* tungsten silicide (WSi$_{2}$) in I4/mmm, no. 139, C11b structure, in shear on (010) along [100], other stresses relaxed: r2SCAN (remark: past the first instability in r2SCAN) lowest phonon frequency (over a small supercell's wavevectors without the translations, negative if imaginary, at 17.5% shear strain) -3.66 THz, lowest phonon frequency (over a small supercell's wavevectors without the translations, negative if imaginary, at 21% shear strain) -5.24 THz, lowest phonon frequency (over a small supercell's wavevectors without the translations, negative if imaginary, at 24.5% shear strain) -6.20 THz
* gas-phase reaction BMe2(acac) → BMe(acac) + Me, acac: acetylacetonato: a collision-limit estimate on r2SCAN-D4//PBE0-D3(BJ) (remark: not checked against measurements) log10 of an upper bound on the high-pressure rate constant in s⁻¹ (200 °C) -3.7, log10 of an upper bound on the high-pressure rate constant in s⁻¹ (300 °C) 0.2, log10 of an upper bound on the high-pressure rate constant in s⁻¹ (400 °C) 2.9
* lone platinum adatom on suspended monolayer graphene with a carbon monovacancy, where it lands: r2SCAN+rVV10 Bader charge of Pt 0.30 e, Hirshfeld moment of Pt 0.00 μB, net spin moment 0 μB, shortest Pt-C distance 1.92 Å
* isolated neutral Ni–Sn diatomic system, lowest electronic state found, head-on collision, by centre-of-mass energy: scalar-relativistic ωB97M-V (remark: not checked against measurements) distance of closest approach (at 1000 eV) 0.620 Å, distance of closest approach (at 3000 eV) 0.4477 Å
* α-quartz SiO2 in P3221, interstitial H next to interstitial O, charge 0, C1 symmetry, atom: the defect's O, with 1 H, 1 Si and 2 O as neighbours: r2SCAN on-site force constant (stiffest axis, with all other atoms held) 50.7 eV/Å², on-site force constant (middle axis, with all other atoms held) 9.47 eV/Å², on-site force constant (softest axis, with all other atoms held) 7.71 eV/Å²
* a-TiO$_{2}$ slab with 4.1 surface OH per nm², reaction [C6H6N]* + Ru(tmm)(CO)3 → [C6H6N]Ru(tmm)(CO)2* + CO (Ru(tmm)(CO)3 = tricarbonyl(trimethylenemethane)ruthenium) at a full inhibitor layer of aniline (bound by aniline + OH* → C6H6N* + H2O; 2.7 per nm²), less one molecule per cell,, 1.46 nm² cell, gas at 10 Pa: transition-state theory on r2SCAN+rVV10 (remark: not checked against measurements; from a constrained structure, not a true saddle; one patch of a glass that a learned potential made; with estimated vibrations) log10 of the net rate per site in s⁻¹, ignoring competing reactions (150 °C) -15.0, log10 of the net rate per site in s⁻¹, ignoring competing reactions (250 °C) -12.3, log10 of the net rate per site in s⁻¹, ignoring competing reactions (350 °C) -10.5
* InGaZnO$_{4}$ in the amorphous phase, O atom (bonded to 2 In, 1 Ga and 1 Zn; 3.42 Å from the defect) at an O vacancy holding one H (charge -1; as H on metal; the missing O was bonded to 3 In and 1 Ga; nearest metals Ga at 1.5 Å, Zn at 1.9 Å, Ga at 2.2 Å, Zn at 3.2 Å and Ga at 3.3 Å): r2SCAN (remark: such values missed their lab check; a learned potential made the glass; metals trap two of the electrons, and in HSE06 such forms are almost never as stable as charge +1; the sign means little, as η is near 1) quadrupole coupling C_Q of ¹⁷O -2.16 MHz, field-gradient asymmetry η 0.94
* adsorbed CH$_{3}$ on the (111) surface of iridium, 1.03 nm² cell: r2SCAN+rVV10//rev-vdW-DF2 mean adsorption energy per adsorbate (negative if bound) (10.7 per nm²) -1.69 eV
* amorphous Si$_{3}$N$_{4}$ with surface densities of 4.3 NH$_{2}$ and 4.3 NH per nm², reaction Mo(C6H6)2 → Mo(C6H6)* + C6H6 at a full inhibitor layer of acetylacetone (enol) (bound by Hacac + NH2* → C5H7O2* + NH3; 3.4 per nm²), less one molecule per cell,, 1.16 nm² cell: r2SCAN+rVV10 (remark: not checked against measurements; a structure isn't fully relaxed; its edge-sharing tetrahedra may be unusually reactive; one patch of a glass that a learned potential made; the slab has a lower form) reaction energy (from the separated reactants to the adsorbed products) 1.32 eV
* I adatom overlayer on Ni/Si-terminated NiSi(111), 1.16 nm² cell: optB88-vdW//rev-vdW-DF2 (remark: not checked against measurements) mean formation energy per adsorbate (6.0 per nm², against I2(g)) -1.32 eV, mean formation energy per adsorbate (6.9 per nm², against I2(g)) -1.20 eV, mean formation energy per adsorbate (7.8 per nm², against I2(g)) -1.09 eV
* aqueous conversion of [Ni(C6H5O7)(OH)(H2O)2]²⁻ (octahedral, triplet, ligand bound by 1 alcohol OH and 2 carboxyl O, protonated at coordinated alcohol O) to [Ni(C6H5O7)(OH)(H2O)3]²⁻ (octahedral, triplet, ligand bound by 1 alcohol OH and 1 carboxyl O, protonated at coordinated alcohol O), balanced by liquid water; ligand, in any protonation state: citrate: r2SCAN-D4/SMD//B3LYP-D4 with no outer waters (remark: not checked against measurements) standard Gibbs energy change at 25 °C 28.6 kJ/mol
* diamond-cubic Ge in Fd-3m, interstitial Ru: DD-RSH-CAM (remark: this charge state isn't settled) distance from the Ru atom to its nearest neighbour, Ge (charge +2) 2.50 Å, distance from the Ru atom to its nearest neighbour, Ge (charge 0) 2.46 Å, distance from the Ru atom to its nearest neighbour, Ge (charge -1) 2.44 Å
* a Si dangling bond (backed by two O and one Si) with As in place of the Si near the interface of SiO2 on Si(110), 1.4 Å into the amorphous SiO2 from interface 1: r2SCAN (remark: one site in one model; shallow levels aren't counted) stable charge across the gap of Si 0.00 e
* bond cleavage in isolated Mg(CF$_{3}$)$_{2}$⁻ giving Mg(CF$_{3}$) + CF$_{3}$⁻: ωB97M-V//ωB97X-D3(BJ) (remark: not checked against measurements) dissociation energy at 0 K 2.32 eV
* Ca-Zr co-doped wurtzite Al$_{0.75}$Sc$_{0.25}$N with 8.33% Ca and 8.33% Zr on the cation sites, stress-free, one quasi-random Al28Sc12Zr4Ca4N48 cell, single domain: r2SCAN (remark: not checked against measurements) elastic constant C11 272 GPa, elastic constant C12 143 GPa, elastic constant C13 126 GPa, elastic constant C33 192 GPa, elastic constant C44 92 GPa
* the reaction CH3C(C)CHC(CH)CH3* + O* → CH3C(CH)CHC(C)CH2* + OH* on Ru(10-15): r2SCAN+rVV10//rev-vdW-DF2 (remark: the same calculation in rev-vdW-DF2 missed its lab check) activation barrier from the separately adsorbed reactants 1.46 eV
* gaseous ClF5, name: chlorine pentafluoride: ωB97X-D3(BJ) Hirshfeld charge on the Cl atom 0.64 e, least positive Hirshfeld charge on one F atom -0.15 e, most positive Hirshfeld charge on one F atom -0.05 e
* the reaction cyclo[CH(SiI2)CHCHCHCH]* → cyclo[CH(SiI)CHCHCHCH]* + I* on Si-terminated IrSi(011) (axes b < a < c): rev-vdW-DF2 (remark: this method missed its lab check) activation barrier from the adsorbed reactant 0.12 eV
* bare W(110) surface, reaction [O]* + HfCp(NMe2)3 → NMe2* + [O]Hf(C5H5)(NMe2)2 (HfCp(NMe2)3 = (cyclopentadienyl)tris(dimethylamido)hafnium) at a full inhibitor layer of butanoic acid (bound by nPrCOOH → C4H7O* + O* + ½ H2; 4.0 per nm²), 1.48 nm² cell: r2SCAN+rVV10 (remark: not checked against measurements; from a constrained structure, not a true saddle) transition-state energy (relative to the separated reactants) 3.00 eV, activation barrier (from the adsorbed state) 4.03 eV
* amorphous Ga-Zn oxide (Ga:Zn = 5:1), Zn atom (bonded to 4 O; to 5 O without the defect; 3.94 Å from the defect) at an O vacancy (charge 0; the missing O was bonded to 3 Ga; nearest metals Ga at 1.5 Å, Ga at 1.6 Å, Ga at 2.2 Å, Ga at 3.4 Å and Ga at 3.7 Å): LAK on r2SCAN geometries (remark: such values missed their lab check; a learned potential made the glass) quadrupole coupling C_Q of ⁶⁷Zn 15.8 MHz
* gaseous SiMe2(NC4H8), name: dimethyl(pyrrolidino)silicon: ωB97M-V//ωB97X-D3(BJ) Si 3p share of the orbital emptied by vertical ionization 48 %, N 2p share of the orbital emptied by vertical ionization 17 %, Si 3s share of the orbital emptied by vertical ionization 13 %, H 1s share of the orbital emptied by vertical ionization 9 %, C 2p share of the orbital emptied by vertical ionization 6 %, share of the orbital emptied by vertical ionization that lies outside the free atoms' occupied shells 5 %
* Al$_{3}$Ir in P6$_{3}$/mmc, no. 194, off-center C on the Al site, the 2b Al site: RPBE + defect scattering theory (remark: not checked against measurements; the lattice has imaginary phonons in one or more functionals; a host atom left its site as it relaxed; may depend on the cell's size) residual resistivity in the dilute limit (averaged over directions) 53.0 μΩ cm per at.%
* monoclinic hafnium(IV) oxide in P2$_{1}$/c, no. 14, Va$_{Hf}$ center, charge +1, spin 1/2, about C1 symmetry, nucleus: O with 3 Hf at 2.10 to 2.22 Å and 1 O at 2.19 Å, with the most spin: HSE06 (remark: a lower, rearranged state exists; the state is in doubt) isotropic ¹⁷O hyperfine coupling a -39.0 MHz, axial ¹⁷O hyperfine coupling b (A∥ = a + 2b) -106 MHz, quadrupole coupling eQVzz/h of ¹⁷O -10.9 MHz, field-gradient asymmetry η 0.09, net spin on the atom (in its Voronoi cell) 0.671 electrons, net s spin on the atom (in its PAW sphere) 0.010 electrons
* a single Ru adatom at an A step (with a square microfacet) of Rh(111): transition-state theory on r2SCAN+rVV10 with PBEsol's prefactor (remark: this method missed its lab check on barriers; functionals disagree on its spin; the slab's magnetism may be an artefact) rate per path of descending the step by a hop (25 °C) 220 s⁻¹, rate per path of descending the step by a hop (100 °C) 25000 s⁻¹, rate per path of descending the step by a hop (250 °C) 5.5e+06 s⁻¹, rate per path of descending the step by a hop (400 °C) 1.1e+08 s⁻¹